{"formula": "clean NiAl(110)", "case": "surface Al atom (bonded to 6 Ni and 3 Al, and to N of the adsorbate; 0.2 Å above the adsorbate-free surface's top heavy atom) beside intact adsorbed SiH3(NMe2), surface coverage 1.08 nm⁻²", "xc": "r2SCAN+rVV10", "min. Al-Ni bond distance [Å]": 2.41, "longest Al-Ni bond distance [Å]": 2.64, "min. Al-Al bond distance [Å]": 2.90, "length of the longest aluminum–aluminum bond [Å]": 2.93, "length of the Al-N bond to the adsorbed species [Å]": 2.13}